Cl-modified H-Si(111) (originally one H on each top Si, 0.9 Cl/nm² in place of H), recoil ejection of SiCl from the surface, kick along the outward normal to the group SiCl as a whole, which has 3 Si-Si bonds to the surface and whose Si lies 2.09 Å below the highest atom, 1.15 nm² cell at 0 K by r2SCAN (remark: Bader's method divides the host's own bonds unreliably) -> pre-recoil Bader charge Q_B of the Si that receives the kick 0.46 e, mean Bader charge ⟨q_Si⟩ of its bonding partners before the recoil 0.04 e
amorphous InGaZnO4 (cooled at 270 K/ps), O atom (bonded to 3 Ga; 3.17 Å from the defect) at an O vacancy (charge +2; the missing O was bonded to 2 In and 1 Ga; nearest metals Ga at 1.9 Å, In at 2.4 Å, In at 2.6 Å, Ga at 3.5 Å and Ga at 3.5 Å) by LAK on r2SCAN geometries (remark: such values missed their lab check; a learned potential made the glass) -> C_Q(¹⁷O) 6.54 MHz